Calculated properties

When the (11-20) surface of MgSc4AgZn2 [R-3m] (9.6 Å film) is calculated with DFT-HSE06, the DOS near EF (about ±0.2 eV) is 0.732 states/eV per atom. We ran EV93 on the (11-20) surface of SrLaAg2Ge2 [P-3m1] (6.8 Å film) and found that its DOS near EF (about ±0.2 eV) is 0.726 states/eV per atom.